Calculated properties

| crystal | space group | system | method | remark | result |
|---|---|---|---|---|---|
| monoclinic Li8Mn3Si4O15 | Cm | - | r2SCAN+U | the magnetic order is undecided | largest atomic moment 3.90 μB; magnetisation 0.18 T; lead of parallel spins over the best other order -173.9 meV per magnetic atom |
| monoclinic Co3MnSe4 | P2/m | - | r2SCAN+rVV10 | - | density 6.95 g/cm³; energy above competing phases 84 meV/atom; cohesive energy 4.03 eV/atom; states at Fermi level 0.24 per eV per atom |
| trigonal YMnScAlO6 | P31m | - | r2SCAN meta-GGA | - | formation energy -3.28 eV/atom |
| monoclinic BeSnAsP | Cc | (221) surface | r2SCAN meta-GGA | - | surface energy 0.94 J/m2 |
| tetragonal ScTa2Os4IrB2 | P4/mbm | - | r2SCAN meta-GGA | - | bulk modulus 291 GPa |
| CaFe2O4-type NaV2O4 | - | - | HSE06 hybrid DFT | - | computed band gap 0.00 eV |
| trigonal NaFeCuAsTe | P3m1 | - | r2SCAN meta-GGA | - | bulk modulus 42 GPa |
| hexagonal Ba3SrO3 | P6_3/mmc | - | r2SCAN meta-GGA | - | density 5.40 g/cm³; energy above competing phases 177 meV/atom; cohesive energy 4.61 eV/atom |